DFT results

Within PBEsol on rescaled r²SCAN geometries, an unsupported nanowire of diameter 0.43 nm with its axis along [0001], made of tungsten carbide [P-6m2] (one 4-atom W2C2 unit per period, alternative magnetic configuration with atomic moments totaling 1.01 μB, the largest 0.9 μB) (remark: not checked against measurements; partly reconstructed from the ideal cut; a lower magnetic state may have been missed; another spin state competes) is found to have an area-normalized axial ballistic conductance of the wire at 300 K of 2.13 ×10¹⁵ S/m².